{"compound": "Pd2Si", "space_group": "P31m", "system": "As substituting for Pd (4-fold site), 1 in 18", "method": "r2SCAN+SOC", "DOS near EF (about ±0.4 eV) [states/eV per atom]": 0.226}
{"compound": "hexagonal tantalum diboride", "method": "vdW-DF3-opt2", "DOS near EF (about ±0.4 eV) [states/eV per atom]": 0.325}
{"compound": "BaPtBi", "space_group": "P63/mmc", "method": "DFT (r2SCAN)", "DOS near EF (about ±0.4 eV) [states/eV per atom]": 0.734}
{"compound": "CdCs2F6K", "space_group": "C2/m", "system": "neutral oxygen in an interstitial position, 30-atom cell", "method": "GAM", "DOS near EF (about ±0.4 eV) [states/eV per atom]": 0.758}
{"compound": "rutile vanadium dioxide", "method": "DFT (LDA)", "DOS near EF (about ±0.4 eV) [states/eV per atom]": 0.657, "spin polarization P close to the Fermi level [%]": 48.93, "largest local magnetic moment (spin contribution) [μB]": 0.722}
{"compound": "Ga5RuY", "space_group": "P4/mmm", "system": "silver on the ruthenium site, 1 in 4", "method": "DFT (LDA)", "DOS near EF (about ±0.4 eV) [states/eV per atom]": 0.338}
{"compound": "Fe4PdPt2", "space_group": "I4mm", "method": "DFT (r2SCAN)", "DOS near EF (about ±0.4 eV) [states/eV per atom]": 0.673, "spin polarization P close to the Fermi level [%]": -33.04, "largest local magnetic moment (spin contribution) [μB]": 3.050}
{"compound": "NbSi10W4", "space_group": "I4/mmm", "method": "BEEF-vdW", "DOS near EF (about ±0.4 eV) [states/eV per atom]": 0.193}
{"compound": "AgCu3Pt", "space_group": "I4mm", "system": "neutral hydrogen in an interstitial position, 25-atom cell", "method": "r2SCAN+SOC", "remark": "doubtful", "DOS near EF (about ±0.4 eV) [states/eV per atom]": 0.358}
{"compound": "CuHf3", "space_group": "P4/mmm", "system": "molybdenum on the hafnium site (13-fold site), 1 in 24", "method": "DFT (r2SCAN)", "DOS near EF (about ±0.4 eV) [states/eV per atom]": 0.860}
{"compound": "IrScTi", "space_group": "P31m", "system": "tungsten on the titanium site, 1 in 9", "method": "BEEF-vdW", "DOS near EF (about ±0.4 eV) [states/eV per atom]": 1.028}
{"compound": "LaMg4Zn", "space_group": "Pmma", "method": "DFT (PBEsol)", "DOS near EF (about ±0.4 eV) [states/eV per atom]": 0.573}
{"compound": "Ge3Si3Ti10", "space_group": "P-62m", "method": "DFT (r2SCAN)", "DOS near EF (about ±0.4 eV) [states/eV per atom]": 0.653}
{"compound": "C4Hf2Nb3Ti3", "space_group": "P3m1", "method": "hybrid DFT (HSE06)", "DOS near EF (about ±0.4 eV) [states/eV per atom]": 0.513}
{"compound": "As2AuIn", "space_group": "C2/m", "system": "neutral indium-on-arsenic antisite, 36-atom cell", "method": "DFT (PBEsol)", "DOS near EF (about ±0.4 eV) [states/eV per atom]": 0.276}
{"compound": "AgAl6NiTi4", "space_group": "Imm2", "system": "neutral aluminum vacancy (site 3 of 6), 24-atom cell", "method": "DFT (PBEsol)", "DOS near EF (about ±0.4 eV) [states/eV per atom]": 0.805}